DFT results

Cu2SCl (space group P-3m1)
functional: r2SCAN
width of the clear window above the lowest plasmon: 0.15 eV
width of the hyperbolic range of photon energy: 0.20 eV
chroma C*: 11
lightness L*: 34
redness a*: 10
yellowness b*: 4

Cs<sub>2</sub>AuCdAlSiP<sub>4</sub> (space group P2, monoclinic)
functional: r2SCANh
computed band gap: 1.66 eV

ZnSi<sub>2</sub>S (space group R3m, rhombohedral), temperature: 300, grain: 20
functional: Boltzmann equation in r2SCAN
mean lattice thermal conductivity at 300 K by the Boltzmann equation in r2SCAN: 19.81 W/(m K)
lattice thermal conductivity in its worst direction at 300 K by the Boltzmann equation in r2SCAN: 17.28 W/(m K)
ratio of the best direction's lattice thermal conductivity to the worst's at 300 K by the Boltzmann equation in r2SCAN: 1.22
mean width of the phonons, as a share of their frequency, at 300 K by the Boltzmann equation in r2SCAN: 0.92 %
share of the lattice thermal conductivity that is tunnelling between modes at 300 K by the Boltzmann equation in r2SCAN: 0.38 %
mean lattice thermal conductivity in r2SCAN at 300 K in grains of 20 nm: 5.3 W/(m K)

Ba<sub>2</sub>CaAl<sub>2</sub>O<sub>6</sub> (space group R-3m, rhombohedral)
functional: HSE06
computed band gap: 5.48 eV

KMo2O4 (space group P-1), temperature: 900, bands: hse06, carriers: electrons, doping: 19
functional: r2SCAN's bands fitted to HSE06's (with spin-orbit coupling)
band gap of the bands used, in HSE06 with spin-orbit coupling: 1.28 eV

HgGeSe<sub>3</sub> (space group C222<sub>1</sub>, orthorhombic)
functional: HSE06
computed least direct gap: 1.68 eV

Mn<sub>2</sub>Co<sub>4</sub>InSn (space group R-3m, rhombohedral), (01-18) surface plane
functional: r2SCAN
work function: 4.54 eV

TaIr (space group P4/mmm)
functional: PBEsol
bulk modulus: 300 GPa

ScZrMo2C4 (space group P-3m1)
functional: PBEsol
density: 7.09 g/cm³
energy above competing phases: -12 meV/atom
states at Fermi level: 0.41 per eV per atom

B1 HfC
functional: r2SCAN
shear modulus: 195 GPa
Young's modulus: 463 GPa
measured: shear modulus = 179 GPa (ceramic, 298 K, self-bonded sintered compact), Young's modulus = 460 GPa

InAlN<sub>2</sub> (space group Pna2<sub>1</sub>, orthorhombic), reaction: release_N2
functional: the RPA on a reaction (on r2SCAN's orbitals, with some energies from r2SCAN)
remark: from its rivals
energy to give off N2 by the RPA: 0.15 eV per molecule

LuBO<sub>3</sub> (space group P-62c, hexagonal)
functional: PBE0
electronic permittivity: 2.94
lowest optical vibration at Γ: 53 cm⁻¹
highest vibration at Γ, with the longitudinal shift: 1414 cm⁻¹

BiScO3 (space group R3c)
functional: r2SCAN
shear modulus: 42 GPa
Young's modulus: 109 GPa

Ge<sub>4</sub>TeSe<sub>3</sub> (space group R3m, rhombohedral)
functional: r2SCAN+rVV10
lattice thermal conductivity along a at 300 K by the Boltzmann equation in r2SCAN: 2.45 W/(m K)
lattice thermal conductivity along b at 300 K by the Boltzmann equation in r2SCAN: 2.45 W/(m K)
lattice thermal conductivity along c at 300 K by the Boltzmann equation in r2SCAN: 1.72 W/(m K)
free path beyond which half of the heat is carried at 300 K by the Boltzmann equation in r2SCAN: 8.8 nm
mean lattice thermal conductivity with one isotope of each element at 300 K by the Boltzmann equation in r2SCAN: 2.24 W/(m K)
share of the heat-carrying phonons' scattering that is by four-phonon collisions at 300 K by the Boltzmann equation in r2SCAN: 9.0 %

PbVO<sub>3</sub> (space group P4mm, tetragonal)
functional: HSE06, on the structure from r2SCAN+U
electronic permittivity in HSE06: 5.15

Ba<sub>2</sub>Os<sub>3</sub>IrB<sub>4</sub> (space group P-4m2, tetragonal)
functional: Meep, on r2SCAN
wire-grid extinction ratio at 248 nm: 44.6 dB
wire-grid transmittance at 248 nm: 42 %

Cs<sub>2</sub>RbHf<sub>3</sub>Ge<sub>3</sub>SbO<sub>16</sub> (space group Cm, monoclinic), (010) surface plane
functional: r2SCAN
remark: perhaps lowered by a distortion
surface energy: 1.12 J/m²

LuYCo<sub>4</sub> (space group Immm, orthorhombic), (112) surface plane
functional: r2SCAN
work function: 3.82 eV

CoSbS (space group Pbca, orthorhombic)
functional: r2SCAN
density: 7.01 g/cm³
energy above competing phases: -7 meV/atom
cohesive energy: 3.78 eV/atom
measured: density = 6.97 g/cm³ (paracostibite, calculated from X-ray cell)

Fe<sub>2</sub>TiO<sub>5</sub> (space group Pbcn, orthorhombic)
functional: r2SCAN+U
magnetic moment: 0.00 μB per atom

CdMn<sub>3</sub>In<sub>8</sub>O<sub>16</sub> (space group P-4m2, tetragonal)
functional: r2SCAN+U
bulk modulus: 149 GPa

FeCoSi<sub>2</sub> (space group P2<sub>1</sub>, monoclinic), double counting: fixed, bands: pbesol, kelvin: 600, wavelength: 5000
functional: PBEsol+DMFT at 600 K with a fixed double counting
paramagnet's gap in DMFT's optics: 0.0 eV
reflectance at 5000 nm by DMFT: 74 %
absorption coefficient at 5000 nm by DMFT: 16.3 per μm
weight of the conductivity under 0.5 eV by DMFT, as a share of the bands': 88 %
solar absorptance of a metal's flat surface by DMFT: 54 %
daylight transmittance of a metal's 10 nm film by DMFT: 29 %

LiCu<sub>5</sub>V<sub>2</sub>S<sub>8</sub> (space group P-42m, tetragonal), temperature: 300
functional: HSE06
lattice thermal conductivity along c at 300 K by the Boltzmann equation in HSE06: 3.44 W/(m K)

PbBiMnO<sub>4</sub> (space group P2<sub>1</sub>/c, monoclinic)
functional: r2SCAN+U
largest atomic moment: 3.36 μB
magnetisation: 0.00 T
lead of parallel spins over the best other order: -32.5 meV per magnetic atom